With transition-state theory on optB88-vdW//r2SCAN+rVV10 (no better than guessing on published processes), we obtain for the initial uptake of tetrakis(dimethylamido)hafnium after the inhibitor acetic acid (100 Pa; a layer with a one-molecule gap in each cell wherever it stays) on bare W(110) surface relative to amorphous Al2O3 with 7.2 OH nm⁻² (precursor at 10 Pa) (remark: r2SCAN+rVV10 missed its lab check on sticking probabilities; first steps on ideal surfaces, not a film's selectivity; one patch of a glass that a learned potential made; the limits are for a further step that takes 1 s or no time; the slab has a lower form; this approach missed its lab check on selectivity; uptake on Al2O3 may be too low; uptake on W(110) is rough) a log10 uptake-rate ratio, W(110) over Al2O3, at 350 °C (lower bound) of -7.9 and an upper end of the range of log10(rate on W(110) / rate on Al2O3) for uptake at 350 °C of -6.9.